Simulation summary

DD-RSH-CAM predicts that a Cu-on-Bi substitution in rhombohedral Bi₂Se₃ (space group R-3m, no. 166) (remark: a further charge may be stable; this method missed its lab check) has a most positive stable charge state of 0.00 e and a lowest thermodynamically stable charge state of -2 e.
DFT-HSE06 predicts that a Br-on-O substitution in HfZrO₄ (space group P2₁, no. 4) (ordered alloy, substitution at a 2a site surrounded by 2 zirconium, 1 hafnium and 1 oxygen atoms, on average 2.21 Å away) (remark: the carriers may be the host's own; a further charge may be stable; this method missed its lab check) has a most positive stable charge state of 1 e and a lowest thermodynamically stable charge state of 0.00 e.
DD-RSH-CAM predicts that Sb on Zn's site in Zn4SeS3 (space group P-43m) (an ordered alloy) has a most positive stable charge state of 3 e and a lowest thermodynamically stable charge state of -1 e.
DD-RSH-CAM predicts that W at an interstitial site in cubic Ga₇AlAs₈ (space group F-43m, no. 216) (atomically ordered alloy) (remark: a lower state may be missing; a further charge may be stable; a charge may not be stable; this method missed its lab check) has a most positive stable charge state of 3 e.
DFT-HSE06 gives an In-on-Ti substitution in anatase TiO₂ (remark: a further charge may be stable; not checked against measurements) a most positive stable charge state of 2 e and a lowest thermodynamically stable charge state of -1 e.
DFT-HSE06 gives W at an interstitial site in tetragonal Al₂SbAs (space group P-4m2, no. 115) (atomically ordered alloy) (remark: a lower state may be missing; a further charge may be stable; a charge may not be stable; this method missed its lab check) a most positive stable charge state of 2 e.
r²SCAN with HSE06 band edges predicts that a Mn-on-Sc substitution in monoclinic ScAl₇N₈ (space group Cm, no. 8) (atomically ordered alloy) (remark: a further charge may be stable; this method missed its lab check) has a most positive stable charge state of 2 e and a lowest thermodynamically stable charge state of -1 e.
r²SCAN with HSE06 band edges predicts that an Er-on-B substitution in monoclinic Al₇BN₈ (space group Cm, no. 8) (atomically ordered alloy) (remark: a charge may not be stable; a further charge may be stable) has a most positive stable charge state of 1 e.
DD-RSH-CAM predicts that a Bi-on-Hf substitution in 1T-HfS₂ (remark: a further charge may be stable; this method missed its lab check) has a most positive stable charge state of 0.00 e and a lowest thermodynamically stable charge state of -1 e.
DD-RSH-CAM gives a Nb-on-In substitution in tetragonal InAlP₂ (space group P-4m2, no. 115) (remark: a charge may not be stable) a most positive stable charge state of 2 e.
r²SCAN with HSE06 band edges predicts that an As-on-O substitution in m-ZrO₂ (Wyckoff 4e, neighbour shell 3 × Zr + 1 × O, d_avg = 2.21 Å) (remark: a further charge may be stable; this method missed its lab check) has a most positive stable charge state of 7 e.
DFT-HSE06 gives a Ca-on-Al substitution in cubic AlP (remark: not checked against measurements) a most positive stable charge state of 1 e and a lowest thermodynamically stable charge state of -1 e.
DFT-HSE06 gives K on Zn's site in MgZn7Se8 (space group F-43m) (an ordered alloy, on the 4b site with 4 Se neighbours at a mean 2.47 Å) (remark: a lower state may be missing; a further charge may be stable; not checked against measurements) a most positive stable charge state of 1 e and a lowest thermodynamically stable charge state of -1 e.
DFT-HSE06 predicts that a La-on-Mg substitution in tetragonal MgZnSe₂ (space group P-4m2, no. 115) (atomically ordered alloy) (remark: this method missed its lab check) has a most positive stable charge state of 1 e and a lowest thermodynamically stable charge state of 0.00 e.
DD-RSH-CAM predicts that a Pt-on-Sr substitution in Aurivillius-phase SrBi₂Ta₂O₉ (space group Cmc2₁, no. 36) (remark: a further charge may be stable) has a most positive stable charge state of 2 e and a lowest thermodynamically stable charge state of -2 e.
r²SCAN with HSE06 band edges predicts that Ar at an interstitial site in bixbyite Dy₂O₃ (remark: the carriers may be the host's own; a lower state may be missing; a further charge may be stable) has a most positive stable charge state of 0.00 e and a lowest thermodynamically stable charge state of -1 e.